First-principles data

Formula; Symmetry; System; Theory; Remark; Result
amorphous In-Zn oxide (In:Zn = 1:5); -; "O atom (bonded to 4 Zn; 2.79 Å from the defect) at an O vacancy holding two H (charge 0; as two H on metals; the missing O was bonded to 2 In and 2 Zn; nearest metals Zn at 1.9 Å, In at 2.2 Å, In at 2.5 Å, Zn at 2.7 Å and Zn at 3.6 Å)"; HSE06 on r²SCAN geometries; "such values missed their lab check; a learned potential made the glass"; C_Q(¹⁷O) 3.77 MHz
a (111) superlattice of perovskite SrTiO3 and BaZrO3; -; 2 and 2 cation planes in turn, stress-free, space group P1, pseudocubic axes a ≤ b ≤ c; PBEsol on r²SCAN+rVV10 geometries; this method missed its lab check; "clamped-ion permittivity ε_∞,a 5.55; electronic dielectric constant ε_∞ along b 5.55; high-frequency dielectric constant along c 5.55"
Si(110)-H surface (one H on each top Si atom) at an adsorbed HCl coverage of 3.2 per nm²; -; 1.25 nm² cell; HSE06//r²SCAN+rVV10; "a rebuilt layer, which a real surface needn't reach; r2SCAN+rVV10 missed its lab check on level shifts"; shift of the vacuum level from the unmodified surface, relative to the potential deep in the slab 0.60 eV
dissociation of adsorbed CH3C(CH2)(CH3)N into adsorbed CH3C(CH2)CH3 and N on B-precovered Mo(110) (23.2 B atoms per nm²); -; 1.12 nm² cell; optB88-vdW//rev-vdW-DF2; not checked against measurements; Δ_rE for separately adsorbed species -0.28 eV
clean (110) surface of rutile-phase GeO2 following HBr adsorption to a coverage of 3.7 molecules/nm²; -; 1.07 nm² cell; r²SCAN+rVV10; sensitive to the slab's thickness; "mean net atomic charge (Bader) before modification, surface O that gains 1 added H neighbors -1.23 e; average Bader charge on surface O atoms with 1 added H, after surface modification -1.25 e; ⟨d(O–Ge)⟩ of the intact back bonds before modification for surface O bonded to 1 of the added H atoms 1.787 Å; mean bond distance from surface O carrying 1 added H to its back-bonded Ge neighbors, intact bonds, after modification 1.918 Å"
F-covered 4H-SiC(11-20) (bare starting surface, 29.8 F nm⁻²); -; 1.07 nm² cell; r²SCAN+rVV10; "a rebuilt layer, which a real surface needn't reach; from a provisional projection"; "initial-state average ICOHP of the back bonds to C left unbroken, for surface Si that gains 1 added F neighbors -7.02 eV; average Si-C back-bond ICOHP after surface modification (unbroken bonds, surface Si with 1 added F) -7.31 eV"
alpha-Al2O3; R-3c; F on O's site next to Hf on Al's site, charge +1, spin 1/2, about C1 symmetry, nucleus: Al with 6 O at 1.81 to 1.99 Å, 3.55 Å from the atom with the most spin; PBEsol on HSE06 geometries; -; "quadrupole coupling constant C_Q(²⁷Al) -4.43 MHz; Voronoi spin population of the atom 0.006 electrons"
cubic Ag; Fm-3m, cubic; Cu replacing Ag at the coherent twin interface with (111) twin plane; RPBE on rescaled r²SCAN geometries (VASP); not checked against measurements; E_seg at the site nearest the fault plane, negative for binding 0.002 eV
Pca2_1 HfO2 (001) slab in vacuum (2 cation layers); -; polar axis c, with 2 H2O taken up on each face per 26 Å² cell; r²SCAN+rVV10; "not checked against measurements; includes the effect of the field from its faces' net charge; it may have no barrier to the lower form; only metastable"; "excess normal force per unit width per face along the 5.01 Å cell edge (positive in tension) -1.70 N/m; half the slab's total excess 2D stress perpendicular to the 5.01 Å lattice vector (tensile positive) 0.66 N/m; magnitude of the excess shear force per unit length per face along the 5.01 Å cell edge 0.15 N/m"
(10-10) face of beta-Si3N4 carrying 4.5 NH2 sites and 4.5 NH sites per nm²; -; "band of the wag of NH2 bonded to Si (mixed with the motion of the slab's own bonds; 6 modes per cell) at the reacting site before the step N-H* + HfCl4 → N-HfCl3* + HCl, 1.3 nm² cell"; r²SCAN+rVV10; "such values missed their lab check in r2SCAN+rVV10; less sure, as it couples to atoms that were held"; harmonic freq. (intensity-weighted avg.) 697 1/cm
gas-phase ion-pair formation e⁻ + Rh(NH2)(chd) → Rh(NH2)⁻ + chd⁺ + e⁻; -; chd: 1,3-cyclohexadiene; CCSD(T)//ωB97X-D3(BJ); "not checked against measurements; some of this molecule's thresholds have a large triples correction"; thermochemical reaction threshold ΔE(0 K) 10.65 eV
third intermediate in the aqueous cleavage of the Mo-O bond of MoO2(OH)-OMoO2OH (a cluster model of MoO3) by H2O2 (keeping its O-O bond); -; "3 further explicit waters, etchant at 1 mol/L, a path on which the metal first binds the new group; at this point: with the bond whole and a new group other than water on the metal"; B3LYP-D4/C-PCM; -; internuclear distance of the scissile Mo–O bond to the leaving group 1.992 Å
Si2N2O; Cmc21; Ni on Si's site, charge 0, spin 2, about C1 symmetry, nucleus: N with 2 Si at 1.75 to 1.76 Å and 1 Ni at 1.90 Å, 1.9 Å from the atom with the most spin; DD-PBE0 on HSE06 geometries; -; "isotropic ¹⁴N hfcc 15.7 MHz; dipolar hyperfine coupling T of ¹⁴N (A∥ = A_iso + 2T) 8.51 MHz; e²Qq/h (¹⁴N) 4.41 MHz; Voronoi spin population of the atom 0.894 electrons"
amorphous Ga-Zn-O with Ga:Zn = 5:1; -; "Ga atom (bonded to 4 O and 1 H; to 5 O without the defect; 1.74 Å from the defect) at an O vacancy holding two H (charge 0; as two H on metals; the missing O was bonded to 3 Ga; nearest metals Ga at 1.7 Å, Ga at 1.9 Å, Ga at 2.1 Å, Zn at 2.9 Å and Ga at 3.0 Å)"; LAK on r²SCAN geometries; "such values missed their lab check; a learned potential made the glass; the sign means little, as η is near 1"; ⁷¹Ga quadrupole coupling constant (C_Q) 20.9 MHz
EtOH adsorbed on a free monolayer of MoSe2; -; coverage 0.66 per nm², intact; ωB97M-V//r²SCAN+rVV10; not checked against measurements; binding energy to the surface (negative if bound) -0.33 eV
transition state of the gas-phase reaction Mo(MeCp)(CO)(NO) + SiF(OH)(OSiH3)2 → MoH(OSiF(OSiH3)2)(MeCp)(CO)(NO); -; "singlet path; second reactant: a molecular model of a silanol beside a fluoride; surface modeled: silica"; ωB97X-D3(BJ); -; "length of the breaking H–O bond 1.37 Å; Mayer bond order of the breaking H–O bond 0.28; length of the developing molybdenum–hydrogen bond 1.75 Å; Mayer bond index for the forming Mo-H bond 0.46; length of the developing molybdenum–oxygen bond 2.15 Å; Mayer bond index for the forming Mo-O bond 0.42"
Ta; Im-3m; Hf on Ta's site; optB86b-vdW on r²SCAN geometries; not checked against measurements; E_sol(Hf) vs. bulk Hf 0.40 eV
hydroxylated bixbyite In2O3(111) surface with 3.4 bridging OH groups per nm²; -; "surface In atom (bonded to 6 O; 1.7 Å below the adsorbate-free surface's top heavy atom) beside reacted acetylacetone (enol) (split into C5H7O2 (on In) and H (on O)), coverage 0.56 per nm²"; PBEsol ΔSCF on r²SCAN+rVV10 geometries; "its calibration, in a metal, may not carry over; other products may be lower"; In 3d5/2 binding energy (referenced to the vacuum level of the adsorbate-free surface, calibrated to one measured line) 448.46 eV
amorphous In-Ga-Zn oxide (In:Ga:Zn = 1:3:6); -; "O atom (bonded to 1 In, 1 Ga and 1 Zn; 2.73 Å from the defect) at an O vacancy holding one H (charge -1; as H on metal; the missing O was bonded to 1 In, 1 Ga and 2 Zn; nearest metals Zn at 1.6 Å, Zn at 1.8 Å, Ga at 2.2 Å, In at 2.3 Å and Zn at 2.6 Å)"; HSE06 on r²SCAN geometries; "such values missed their lab check; a learned potential made the glass; it may ionize in a larger cell; metals trap two of the electrons, and in HSE06 such forms are almost never as stable as charge +1"; C_Q(¹⁷O) 5.76 MHz
(10-10)-oriented LaCl3 surface; -; reaction La(THF)2* + 3 Cl* → La vacancy + LaCl3(THF)2(g) at a top La atom (originally bonded to 8 Cl), 1.96 nm² cell; rev-vdW-DF2//r²SCAN+rVV10; "not checked against measurements; a state may be metastable"; desorption energy (E_des) of the etch product 3.84 eV
CH2CN adsorbed on the Si-terminated NiSi2(111) surface precovered with 15.6 Si atoms/nm²; -; 1.15 nm² cell; rev-vdW-DF2; "the surface itself rearranges; the layer rearranges into a lower form than its reference"; "shortest C-Si distance (adsorbate C, surface Si) 1.94 Å; C–H bond length in the adsorbate 1.10 Å; C-C bond length of the adsorbed species 1.45 Å; C–N bond length in the adsorbate 1.16 Å"
regular O atom (as a self-trapping site) near the interface of amorphous HfO2 on amorphous SiO2; -; 4.6 Å into the amorphous HfO2 from interface 2, at a site bonded to 2 Hf; HISS; "one site in one model; the defect moves or rebonds away from this site; not converged with the cell's size; the same calculation in HSE06 missed its lab check"; E(+3/0) − E_V, with E_V of amorphous HfO2 1.32 eV
reaction CH3CH(CH2)CH3* → CH3C(CH2)CH3* + H* on Al-terminated θ-CuAl2(001) precovered with 2.7 (Cp) per nm²; -; 1.83 nm² cell; harmonic transition-state theory on RPBE//rev-vdW-DF2; the layer rearranges into a higher form than its reference, and a lower one may exist; "log10(k_f/s⁻¹) at 200 °C -0.9; log10(k_f/s⁻¹) at 300 °C 1.6; log10(k_f/s⁻¹) at 400 °C 3.3; log10 of the reverse reaction rate per site in s⁻¹ at unit coverages and 300 °C -3.2"
HfO2(-111) (monoclinic, fluorinated surface, 18.3 F/nm²); -; "reaction Hf(THF)* + 4 F* → Hf vacancy + HfF4(THF)(g) at a top Hf atom (originally bonded to 6 F; already out on the surface, 6.3 Å from its lattice site), in a rebuilt form of the surface, 1.31 nm² cell"; HSE06-D3(BJ)//r²SCAN+rVV10; "not checked against measurements; a state may be metastable; the surface has many rebuilt forms, and lower ones may exist; the surface is metastable, as it has a lower form"; desorption energy (E_des) of the etch product 3.09 eV
CH3CH2I(ads) → C2H5(ads) + I(ads) on Ir(111) at an I precoverage of 4.8 nm⁻²; -; 1.03 nm² cell; harmonic transition-state theory on RPBE//rev-vdW-DF2; "further bonds break past the saddle; the reactant is unbound in this method, so this means little"; "log10(k_f/s⁻¹) at 200 °C 7.0; log10(k_f/s⁻¹) at 300 °C 8.0; log10(k_f/s⁻¹) at 400 °C 8.7"
Be/Zr co-doped rocksalt AlN with 4.17% Be and 4.17% Zr on the cation sites; -; stress-free, one quasi-random Al44Be2Zr2N48 cell; r2SCAN; the same calculation in r2SCAN+rVV10 missed its lab check; ΔE vs. wurtzite (B4) 344.7 meV per formula unit
amorphous In-Ga-O with In:Ga = 1:5; -; "O atom (bonded to 1 In and 2 Ga; 3.20 Å from the defect) (the higher in coupling of 2 such) at an O vacancy (charge 0; the missing O was bonded to 3 Ga; nearest metals Ga at 1.4 Å, Ga at 1.6 Å, Ga at 2.8 Å, Ga at 3.2 Å and Ga at 3.4 Å)"; HSE06 on r²SCAN geometries; "such values missed their lab check; a learned potential made the glass"; C_Q(¹⁷O) 5.51 MHz
amorphous In-Zn-O with In:Zn = 2:1; -; "O atom (bonded to 2 In and 2 Zn; to 2 In and 1 Zn without the defect; 2.94 Å from the defect) at interstitial H (charge -1; as H on metal; nearest metals Zn at 1.6 Å, Zn at 1.8 Å, Zn at 2.9 Å, In at 2.9 Å and In at 3.1 Å)"; r2SCAN; "such values missed their lab check; a learned potential made the glass; usually not the lowest form at this charge"; "C_Q(¹⁷O) 3.58 MHz; quadrupolar asymmetry parameter η_Q 0.71"
GeSe (amorphous); -; reaction Ge-Ge + H2 → Ge-H + H-Ge of one molecule with one Ge-Ge bond, at one 2.65 Å bond picked for a low transition state, with the attacked Ge bonded to 2 Se and 2 Ge, and the leaving Ge to 2 Se and 2 Ge at angles of 92°, 114° and 116° to the bond; rev-vdW-DF2 on r²SCAN+rVV10 geometries; "barely checked against measurements; a learned potential made the glass; probably about 0.2 eV too low, to judge by coupled cluster on molecules"; "TS energy (relative to the isolated molecule and bare glass) 1.15 eV; activation energy relative to the molecule's lowest-energy state next to the bond 0.90 eV"
free-standing rutile (P42/mnm) TiO2(110) slab with 6 cation layers; -; 2×1 cell, bare, doped with 1 Mg for Ti and 1 O vacancy per 38 Å² cell, dopants in the middle layers; one-shot HSE06 on r²SCAN+rVV10 orbitals and geometries; "not checked against measurements; the k-mesh can miss a band edge"; "ionisation energy on the higher-vacuum-level side 8.44 eV; lower of the two faces' vacuum levels minus the valence band edge energy 8.09 eV"
the gas-phase abstraction SiCl(CH3)3 + NH2 → SiCl(CH2)(CH3)2 + NH3; -; -; PBE0-D3(BJ)//ωB97X-D3(BJ); the same calculation in ωB97M-V missed its lab check on activation energies; doublet TS enthalpy relative to isolated reactants (T = 298 K) 17.2 kJ mol⁻¹
SiH4 adsorbed on Si-terminated PtSi(011) (axes b < a < c) precovered with 15.8 Si per nm²; -; 1.58 nm² cell; optB88-vdW//rev-vdW-DF2; "the same calculation in rev-vdW-DF2 missed its lab check on clean surfaces; the search may have missed a lower arrangement of the layer"; "ΔE_ads (negative for stable adsorption) -0.31 eV; change in E_ads with respect to the pristine surface (positive = less strongly bound) -0.04 eV"